formula	space group	case	theory	remark	result
wurtzite AlN	P63mc	Zr on Al's site next to Zr on Al's site, charge -1, spin 1/2, about Cs symmetry, nucleus: N with 3 Al at 1.87 to 1.88 Å and 2 Zr at 2.17 to 2.62 Å, 2.62 Å from the atom with the most spin	DD-PBE0 on HSE06 geometries	-	isotropic hyperfine parameter A_iso of ¹⁴N -1.39 MHz; nitrogen-14 anisotropic hyperfine parameter (A∥ − a)/2 1.50 MHz; CQ(¹⁴N) -1.04 MHz; ∫(ρ↑ − ρ↓) dV over the atom's Voronoi cell 0.044 electrons
h-BN	P63/mmc, no. 194	Be–C defect pair (Be_B–C_N), at the measured lattice, charge +1, spin 1/2, about Cs symmetry, nucleus: N with 2 B at 1.46 Å and 1 Be at 1.67 Å, with the most spin, mean of 2 alike	PBEsol on HSE06 geometries	-	isotropic hyperfine parameter A_iso of ¹⁴N 14.3 MHz; nitrogen-14 anisotropic hyperfine parameter (A∥ − a)/2 16.1 MHz; CQ(¹⁴N) 2.24 MHz; ∫(ρ↑ − ρ↓) dV over the atom's Voronoi cell 0.317 electrons
GaN	-	Mn–N defect pair (Mn_Ga–N_i), charge +1, spin 2, about Cs symmetry, nucleus: N with 1 N at 1.27 Å, 2 Ga at 2.01 Å and 1 Mn at 2.03 Å, part of the defect, 2.03 Å from the atom with the most spin	HSE06	a state with opposed spins is lower; not HSE06's ground state	isotropic hyperfine parameter A_iso of ¹⁴N 2.40 MHz; nitrogen-14 anisotropic hyperfine parameter (A∥ − a)/2 4.43 MHz; CQ(¹⁴N) -1.58 MHz; nuclear quadrupole coupling asymmetry η 0.29; ∫(ρ↑ − ρ↓) dV over the atom's Voronoi cell 0.184 electrons; Ns↑ − Ns↓ in the atom's PAW sphere 0.005 electrons
hexagonal La2O3	P-3m1	N on O's site next to Si on La's site, charge -1, spin 1/2, on the O site with 4 La at a mean 2.39 Å, about C1 symmetry, nucleus: N with 1 Si at 1.70 Å and 3 La at 2.50 to 2.58 Å, part of the defect, 4.24 Å from the atom with the most spin	HSE06	this charge is never the stable one; the cell is far too small for this state	isotropic hyperfine parameter A_iso of ¹⁴N 0.42 MHz; nitrogen-14 anisotropic hyperfine parameter (A∥ − a)/2 0.05 MHz; CQ(¹⁴N) 0.80 MHz; nuclear quadrupole coupling asymmetry η 0.47; ∫(ρ↑ − ρ↓) dV over the atom's Voronoi cell 0.001 electrons